Calculated properties

With PBEsol, we obtain for intermetallic RhNiAuZn [F4̄3m] a density of electronic states g(E) within roughly 0.2 eV on either side of the Fermi level of 1.067 states/eV per atom, a mean magnitude of the group velocity on the Fermi surface of 1.801 10⁵ m/s, a spin polarisation of the electronic states near the Fermi level of -58.74 % and a highest spin moment of any atom of 0.450 μ_B.
With SCAN, we obtain for the magnesium rhodium phosphide MgRhP₂ [R3m] a density of electronic states g(E) within roughly 0.2 eV on either side of the Fermi level of 0.501 states/eV per atom and a mean magnitude of the group velocity on the Fermi surface of 4.951 10⁵ m/s.
With PBEsol, we obtain for the barium mercury copper oxide Ba₂HgCuO₄ [P4/mmm] a density of electronic states g(E) within roughly 0.2 eV on either side of the Fermi level of 0.089 states/eV per atom.
With rev-vdW-DF2, we obtain for ordered Sn₀.₄Si₀.₁Ge₀.₅ [Imm2] (uniaxial [010] strain of +3%) a density of electronic states g(E) within roughly 0.2 eV on either side of the Fermi level of 0.123 states/eV per atom, an energy difference ΔE with respect to the unstrained lattice of 5.237 meV/atom and a uniaxial stress σ (positive in tension) of 1.966 GPa.
Calculations on the tungsten vanadium oxide WVO₄ [P6̄m2] with PBE+U yield a density of electronic states g(E) within roughly 0.2 eV on either side of the Fermi level of 0.063 states/eV per atom, a spin polarisation of the electronic states near the Fermi level of 49.73 % and a highest spin moment of any atom of 1.134 μ_B.
Calculations on intermetallic Au₄Li [R3̄m] with PW91 yield a density of electronic states g(E) within roughly 0.2 eV on either side of the Fermi level of 0.281 states/eV per atom.
Calculations on Cd₅S₂Se₂Te [R3̄m] with PW91 yield a density of electronic states g(E) within roughly 0.2 eV on either side of the Fermi level of 0.141 states/eV per atom.
With PBEsol, we obtain for ordered PbGe₀.₅Si₀.₅ [R3m] a density of electronic states g(E) within roughly 0.2 eV on either side of the Fermi level of 0.491 states/eV per atom and a mean magnitude of the group velocity on the Fermi surface of 8.673 10⁵ m/s.